Computed values

[r2SCAN+rVV10] hydroxylated anatase TiO2(001) at a terminal OH coverage of 4.7 nm⁻², surface O atom (bonded to Ti, and to Al of the adsorbate; 0.2 Å below the adsorbate-free surface's top heavy atom) beside the adsorbed product of the step O-H* + AlCl3 → O-AlCl2* + HCl, surface coverage 0.78 nm⁻² (remark: the real surface's full reconstruction is left out; the product may have lower forms): bond distance R(O–Ti) = 1.74 angstrom, oxygen–aluminum bond distance to the adsorbate = 1.73 angstrom
[r2SCAN+rVV10] La2Hf2O7 (amorphous), reaction La-O + H2O → La-OH + H-O of one molecule with one La-O bond, at one 2.42 Å bond picked for a low transition state, with the attacked La bonded to 6 O, and the leaving O to 1 Hf and 2 La at angles of 104° and 131° to the bond, before the molecule comes (remark: a learned potential made the glass): attacked-La Bader charge = 2.21 e, net atomic charge of the leaving O from Bader analysis = -1.30 e
[LAK ΔSCF on r2SCAN geometries] amorphous In-Ga oxide (In:Ga = 3:1), O atom (neighbours In at 2.17 Å (which has 5 O), In at 2.19 Å (5 O), In at 2.26 Å (4 O), In at 2.32 Å (5 O); 2.41 Å from the defect) at an O vacancy (charge 0; the missing O was bonded to 3 In; nearest metals In at 1.6 Å, In at 1.8 Å, In at 2.3 Å, Ga at 3.6 Å and In at 3.8 Å) (remark: not checked against measurements; a learned potential made the glass): ΔE_B(O 1s) with respect to the pristine-film O average = 0.15 eV
[r2SCAN] 4H-SiC (P63mc), Mg on Si's site next to Si on C's site, 4H polytype, charge 0, on the Si site with 4 C at 1.88 to 1.89 Å and the C site with 4 Si at 1.89 Å (remark: such values missed their lab check): initial-state C 1s core-level binding energy shift relative to the pristine crystal, averaged over 2 atoms at 2.3 Å from the defect center (lower value of 2 inequivalent site types at that distance) = -0.56 eV, C 1s BE shift vs. defect-free bulk in the initial-state approximation (single atom 2.3 Å from the defect centre, higher-valued of 2 environments at this distance) = -0.45 eV, initial-state C 1s core-level binding energy shift relative to the pristine crystal, averaged over 4 atoms at 3.5 Å from the defect center (lower value of 2 inequivalent site types at that distance) = -0.07 eV, C 1s BE shift vs. defect-free bulk in the initial-state approximation (single atom 3.5 Å from the defect centre, higher-valued of 2 environments at this distance) = 0.59 eV
[binary-encounter-Bethe (BEB) theory on G0W0 levels//ωB97X-D3(BJ)] gaseous MgCp(CF3), name: (cyclopentadienyl)(trifluoromethyl)magnesium (remark: this method missed its lab check): maximum total electron-impact ionization cross section = 18.7 Å²
[a mean-field microkinetic model on optB88-vdW//rev-vdW-DF2 (worse than guessing on published processes)] thermal ALD of NiSi2 on Si-terminated NiSi2(111) from Ni(EtCp)2, then SiH3N(CH3)2, doses: 10 Pa for 2 s then 100 Pa for 10 s, with 5 s purges (remark: this model missed its lab check; growth from the precursor alone may be false; the model has no sink for the precursor's carbon, so any that stays limits growth; saturation is unsure, as dense layers rebuild the surface; unlimited, CVD-like growth from an endless supply of gas, with solid C favoured): net number of Ni atoms deposited per unit area per cycle at 400 °C = 2000 atoms/nm², net number of Si atoms deposited per unit area per cycle at 400 °C = 4000 atoms/nm²
[LAK on r2SCAN geometries] amorphous mixed oxide of indium, gallium and zinc in the atomic proportions 2:1:2, O atom (bonded to 1 In and 3 Zn at 1.98 to 2.46 Å), defect-free quenched configuration #7 (remark: such values missed their lab check; a learned potential made the glass): ¹⁷O quadrupole coupling constant (C_Q) = 3.85 MHz
[r2SCAN ΔSCF on r2SCAN+rVV10 geometries] α-Al2O3(0001) chlorinated to 5.1 terminal Cl and 5.1 bridging OH per nm², Si atom (in C4H12NSi; bonded to 2 H and N, and to 3 O of the surface) of the adsorbed product of the step O-H* + SiH2(NEt2)2 → O-SiH2(NEt2)* + HNEt2, surface coverage 0.73 nm⁻² (remark: its lab check passed, but had no case like this; the product may have lower forms): Si 2p3/2 binding energy (referenced to the vacuum level of the adsorbate-free surface, calibrated to one measured line) = 108.60 eV
[transition-state theory on r2SCAN+rVV10] single Al adatom at an A step (with a square microfacet) of Re(0001) (remark: this method missed its lab check on barriers): step-edge diffusion hop rate per path along the lower side of the step at 25 °C = 230 s⁻¹, step-edge diffusion hop rate per path along the lower side of the step at 100 °C = 29000 s⁻¹, step-edge diffusion hop rate per path along the lower side of the step at 250 °C = 7.2e+06 s⁻¹, step-edge diffusion hop rate per path along the lower side of the step at 400 °C = 1.5e+08 s⁻¹
[HSE06] HfZrO4 (Pc, no. 7), Y_Zr–La_Zr complex, polar orthorhombic phase, Hf and Zr in alternate (001) planes, charge -1, spin 1/2, about C1 symmetry, nucleus: O with 1 Zr at 2.12 Å, 2 Hf at 2.13 to 2.24 Å and 1 La at 2.44 Å, 4.64 Å from the atom with the most spin (remark: this charge is never the stable one): p-projected spin magnetization within the atom's PAW sphere = 0.015 electrons
[harmonic transition-state theory on optB88-vdW//rev-vdW-DF2] splitting of CH3NC(CH3)NCH* into CH3NC(CH3)N* and CH* on the NiAl(100) surface with aluminum as the outermost layer (remark: the same calculation in rev-vdW-DF2 missed its lab check on barriers): base-10 logarithm of the forward reaction rate constant in s⁻¹ at 200 °C = 7.0, base-10 logarithm of the forward reaction rate constant in s⁻¹ at 300 °C = 8.0, base-10 logarithm of the forward reaction rate constant in s⁻¹ at 400 °C = 8.7, log10 of the site-normalized backward rate constant in s⁻¹ at unit coverages, 300 °C = -4.4
[PBEsol on HSE06 geometries] wurtzite AlN (P63mc, no. 186), V_N–Hf_Al complex, charge +1, spin 1/2, about Cs symmetry, nucleus: Al with 3 N at 1.88 to 1.91 Å, 3.01 Å from the atom with the most spin, mean of 2 alike (remark: the isotropic part lacks core polarization): ²⁷Al isotropic hyperfine coupling constant = 142 MHz, b(²⁷Al) = (A_∥ − A_iso)/2 = 12.5 MHz
[a mean-field microkinetic model on r2SCAN+rVV10//rev-vdW-DF2 (worse than guessing on published processes)] thermal ALD of Ru on Ru(10-11) from Ru(CH2CHCHCH2)(PhEt), then O3, then H2, doses: 10 Pa for 2 s then 100 Pa for 10 s then 100 Pa for 10 s, with 5 s purges, PhEt: ethylbenzene (remark: this model missed its lab check; the precursor already loosens a ligand as it lands; the model has no sink for the precursor's carbon, so any that stays limits growth; saturation is unsure, as dense layers rebuild the surface; no growth of Ru; that may be false, as this functional puts deposition too far uphill): net number of Ru atoms deposited per unit area per cycle at 100 °C = 0.022 atoms/nm²
[HSE06] CuAu-I GaAlAs2, point defect Ni_Al, atomically ordered alloy (remark: this method missed its lab check): most positive stable charge state = 0.00 e
[PBEsol] a (001) superlattice of rock-salt MgO and BeO, 2 and 1 cation planes in turn, stress-free, space group Cm (remark: not checked against measurements; the rock-salt cell is probably only metastable; functionals give different forms of the rock-salt cell): lowest zone-centre optical mode frequency (24-atom cell, LO–TO splitting neglected) = 86 cm⁻¹, highest Γ-point optical phonon frequency (24-atom cell, without LO-TO splitting) = 948 cm⁻¹
[PBEsol] (2×1)-reconstructed Si(100) surface with each dimer capped by one OH and one H and all OH on the same side of the row, band of the Si-O stretch of O bonded to Mo and Si (mixed with the symmetric Mo-O stretch of O bonded to Mo and Si; the higher in wavenumber of 2 such; one mode per cell) at the reacting site after the step O-H* + O-MoO2Cl* → (O)2MoO2* + HCl (earlier: MoO2Cl2 binds at O-H and loses Cl as HCl), slab model with a cell area of 1.2 nm² (remark: not checked against measurements; the product may have lower forms): IR intensity per cell from the dynamic dipole normal to the surface = 81 km/mol